Simulation summary

Crystal, Symmetry, System, Theory, Remark, Result
2H-WTe2, P63/mmc, -0.75% uniaxial strain along [1-100], rVV10, -, "strain energy 0.535 meV/atom; σ (uniaxial, tension positive) -0.867 GPa"
vacancy-ordered double perovskite Cs2SnCl6, -, "-3% equibiaxial strain in (001), other strain components zero", CHGNet 0.3.0 (machine-learned potential), -, strain energy 3.608 meV/atom; average in-plane stress (tensile positive) -0.622 GPa
MnFe4Pt2Ni3, Pm, +1% uniaxial strain along [010], MACE-MPA-0 (machine-learned potential), -, "strain energy 0.812 meV/atom; σ (uniaxial, tension positive) 2.003 GPa"
Zn2SSe, P3m1, +1% biaxial strain in the (0001) plane, PBE, -, strain energy 1.434 meV/atom; average in-plane stress (tensile positive) 1.284 GPa
ZrO2, P42/nmc, +2.4% uniaxial strain along [001], rigid-ion Morse (force field), doubtful: this method may have relaxed the cell to another structure than the given one, "strain energy 12.21 meV/atom; σ (uniaxial, tension positive) 14.66 GPa"
Cd5 Se2 Te3, "I-4m2, No. 119", under +2.4% shear between [110] and [001], CHGNet 0.3.0 (machine-learned potential), -, strain energy 0.211 meV/atom; stress in shear 0.082 GPa
Fe1 Li2 Te2, "P-4m2, No. 115", "+1% equibiaxial strain in (001), other strain components zero", SevenNet-l3i5 (machine-learned potential), not the ground state, strain energy 0.927 meV/atom; average in-plane stress (tensile positive) 0.572 GPa
LiF, Fm-3m, -0.5% biaxial strain in the (001) plane, RPBE+D3, -, strain energy 0.326 meV/atom; average in-plane stress (tensile positive) -0.546 GPa
EuCdZnP2, P3m1, +1.5% biaxial strain in the (11-20) plane, MACE-MPA-0 (machine-learned potential), -, strain energy 3.281 meV/atom; average in-plane stress (tensile positive) 1.581 GPa
As5 Nb6 P1, "C2, No. 5", under biaxial strain of +3% in the (001) plane, PBE, -, strain energy 33.54 meV/atom; average in-plane stress (tensile positive) 9.796 GPa
Ti2TaNi2PdGe3, Amm2, -0.75% biaxial strain in the (001) plane, SevenNet-l3i5 (machine-learned potential), -, strain energy 1.306 meV/atom; average in-plane stress (tensile positive) -1.922 GPa
Ag1 Au1 Pd6 Sn4, "C2/m, No. 12", under biaxial strain of +2% in the (001) plane, PET-OMAD-S (machine-learned potential), -, strain energy 3.130 meV/atom; average in-plane stress (tensile positive) 1.527 GPa
S1 Se2 Te2 Zn5, "Imm2, No. 44", uniaxial strain ∥ [100]: -0.8%, CHGNet 0.3.0 (machine-learned potential), -, "strain energy 0.188 meV/atom; σ (uniaxial, tension positive) -0.225 GPa"
8H-SiC, "P6_3mc, No. 186", under biaxial strain of +1.5% in the (0001) plane, CHGNet 0.3.0 (machine-learned potential), -, strain energy 4.704 meV/atom; average in-plane stress (tensile positive) 4.851 GPa
C1 Si7, "Amm2, No. 38", under biaxial strain of -1.2% in the (100) plane, MACE-MPA-0 (machine-learned potential), -, strain energy 2.918 meV/atom; average in-plane stress (tensile positive) -2.228 GPa
Al3GaAs4, P-43m, -2.25% biaxial strain in the (111) plane, MACE-MPA-0 (machine-learned potential), -, strain energy 12.31 meV/atom; average in-plane stress (tensile positive) -3.812 GPa